BaSrMnSbO6 (F-43m) was studied in DFT-LDA (remark: doubtful: it includes the strain energy of another functional's geometry), where its ΔH_f equals -2.5 eV per atom.
Within rSCAN, WNiRu (Cmmm) (remark: doubtful: it includes the strain energy of another functional's geometry) is found to have a ΔH_f of 0.1 eV per atom.
NiAgAl2 (Imm2) was studied in DFT-LDA (remark: doubtful: it includes the strain energy of another functional's geometry), where its ΔH_f equals -0.2 eV per atom.
ordered Mg0.5Cd0.5S (P3m1) was studied in GGA-PBEsol, where its ΔH_f equals -1.0 eV per atom.